First-principles data

bare cubic TaN(100), distorted, surface Ta atom (bonded to 5 N and H, and to C of the adsorbate; 0.7 Å below the adsorbate-free surface's top heavy atom) beside intact adsorbed SiMe2(NMe2)2, coverage 0.65 per nm²; PBEsol ΔSCF on r2SCAN+rVV10 geometries (remark: its lab check passed, but had no case like this; the thin slab distorts; the surface is metastable, as it has a lower form; partly dissociated, with a bond stretched by over 18%; the slab is probably too thin, so it may be 0.4 eV off; its calibration, in a metal, may not carry over); binding energy of the Ta 4f7/2 photoemission line (zero at the Fermi level, calibrated using one measured line): 23.67 eV